Decohesion at a (111) layer of phosphorus atoms substituting for rhodium in cubic Rh (rhodium metal) [Fm$\bar{3}$m] (4.0 P atoms/nm² (1 per 4 primitive surface cells), charge-neutral supercell, cleaved between atomic layers 2.19 Å apart) was studied in r2SCAN, where its traction (at a rigid opening of 0.25 Å) equals 25.5 GPa, its traction (at a rigid opening of 0.45 Å) equals 29.6 GPa, its traction (at a rigid opening of 0.65 Å) equals 27.6 GPa, its traction (at a rigid opening of 0.9 Å) equals 22.5 GPa, its traction (at a rigid opening of 1.4 Å) equals 12.7 GPa and its traction (at a rigid opening of 2.2 Å) equals 4.12 GPa.
Within r2SCAN, cleavage along the (100) plane of cubic HfC (hafnium carbide) [Fm$\bar{3}$m] (cleaved between atomic layers 2.32 Å apart, each surface terminated by both Hf and C) is found to have a traction (at a rigid opening of 1.4 Å) of 12.5 GPa, a traction (at a rigid opening of 1.9 Å) of 6.01 GPa, a traction (at a rigid opening of 2.6 Å) of 2.15 GPa and a traction (at a rigid opening of 3.6 Å) of 0.51 GPa.